{"formula": "Bi4Sb4Te5Se7", "sg": "#10", "xc": "LDA", "remark": "doubtful: it includes the strain energy of another functional's geometry", "energy of mixing from BiSbTe3 and BiSbSe3 in the C2/m structure [meV/atom]": -4.214}
{"formula": "intermetallic CoAgAl2", "sg": "#123", "xc": "PBEsol", "density of states within about 0.2 eV of the Fermi level [states/eV per atom]": 0.345, "mean Fermi velocity [10⁵ m/s]": 6.185, "spin polarisation near the Fermi level [%]": 3.67, "largest spin moment on one atom [μB]": 0.524}
{"formula": "GeSb2Te4", "case": "neutral Te vacancy (next to 3 Ge) in a sheet, 28-atom cell", "xc": "BLYP", "remark": "doubtful", "work function [eV]": 3.8}
{"formula": "ordered Ga0.4Al0.6Sb (11-20) surface", "sg": "#8", "case": "film 4.3 angstroms in thickness", "xc": "r2SCAN", "electron affinity [eV]": 3.7}